Computed values

TASK predicts that a Si vacancy near the nitrided SiO$_2$/4H-SiC interfaces on both polar faces (3.2 Å into the 4H-SiC from interface 1, the Si face, (0001), of 4H-SiC against nitrided SiO2, at a site bonded to 4 C) (remark: one site in one model; the defect moves or rebonds away from this site; a broken-symmetry spin state; the same calculation in HSE06 missed its lab check) has a (0/-2) charge transition level above the VBM of 4H-SiC of 1.37 eV.